DFT results

With GGA-PBEsol, we obtain for a sheet of CrPS4 (chromium thiophosphate) (-0.5% biaxial strain in its plane) an IP of 5.62 eV.
Calculations on a sheet of W2S3Se with GGA-PBE (remark: doubtful) yield an IP of 5.22 eV.
With rSCAN, we obtain for a sheet of SnSb2Se2Te2 (remark: doubtful) an IP of 4.70 eV.
With GGA-PBE, we obtain for a sheet of VNbSe4 (remark: doubtful) an IP of 5.63 eV.
With HSE06@PBE, we obtain for a sheet of BiSb3Te6 (+1% biaxial strain in its plane) (remark: doubtful: the k-points may have missed a band edge, or a crossing of bands) an IP of 5.26 eV.
Calculations on a sheet of VS2 (vanadium disulfide) (on the lattice of WS2) with GGA-PBE yield an IP of 6.05 eV.
Calculations on a sheet of SnMgO2 (+3% uniaxial strain along a shortest lattice vector, other dimensions held) with PBE+D3 (remark: doubtful) yield an IP of 3.67 eV.
Calculations on a sheet of WMoS4 with GGA-PBE yield an IP of 5.81 eV.